With DFT (LDA), we obtain for a sheet of ZnHgTi2O4Cl4 a calculated band gap of 2.01 eV. Calculations on Co₃Cl₅Br in Cm with r2SCAN0 yield a calculated band gap of 4.96 eV. Calculations on the (001) surface of diamond-cubic Ge in Fd-3m (5.8 Å film, hydrogen-capped) with hybrid DFT (HSE06) yield a calculated band gap of 2.65 eV. Calculations on a (110)-oriented film of vanadium (around 11 angstroms thick, outermost vanadium swapped out for manganese) with DFT (PBE) yield a calculated band gap of 0.00 eV.